We ran LDA on YTaNbGe2 (F222) (remark: doubtful: it includes the strain energy of another functional's geometry) and found that its YTa2Ge2–YNb2Ge2 mixing energy (I4/mmm endmembers as reference) is 0.808 meV per atom.